Task: estimate the transition-state theory on r²SCAN+rVV10 result for the reaction BCl3(g) + H* → BCl2* + HCl(g) (exchange with a surface group; the two bonds swap partners) at a surface Si atom at a step's edge on H-covered Si(001)-2×1 with unrebonded SB steps (4.73 nm² cell) (remark: not checked against measurements).
Answer: common logarithm of the rate constant in s⁻¹ for the adsorbed reactant to cross the barrier at 800 °C 3.1

Q: What does transition-state theory on HSE06-D3(BJ)//r²SCAN+rVV10 give for the reaction CH3* + H* → CH4(g) (recombinative desorption) at two neighbouring atoms of a step's edge (Ge-CH3 and Ge-H) on stepped Si(001)-(2×1) with nonrebonded SB steps, H-terminated except at the reaction site (4.73 nm² surface cell) (remark: r2SCAN+rVV10 missed its lab check on barriers; a spin crossing wasn't calculated; a state with two lone dangling bonds may have a lower, spin-polarized form)?
A: The log10 of k in 1/s for the activated step at a temperature of 400 °C is -5.7, the log10 of k in 1/s for the activated step at a temperature of 600 °C is -1.4, the log10 of k in 1/s for the activated step at a temperature of 800 °C is 1.3 and the log10 of k in 1/s for the activated step at a temperature of 1000 °C is 3.1.

Task: estimate the transition-state theory on ωB97M-V//r²SCAN+rVV10 result for the reaction O-H* + O-Zr(C5H5)(NMe2)2* → (O)2Zr(C5H5)(NMe2)* + HNMe2 (later ligand exchange; following O-H* + ZrCp(NMe2)3 → O-Zr(C5H5)(NMe2)2* + HNMe2; the grafted Zr is bonded to one O of the surface) on non-crystalline SiO₂ with 4.1 surface OH per nm² (1.45 nm² surface cell) (remark: r2SCAN+rVV10 missed its lab check on barriers; one patch of a glass that a learned potential made).
Answer: log10 of k in 1/s for the activated step at a temperature of 100 °C 7.4, log10 of k in 1/s for the activated step at a temperature of 200 °C 8.5, log10 of k in 1/s for the activated step at a temperature of 300 °C 9.3 and log10 of k in 1/s for the activated step at a temperature of 400 °C 9.8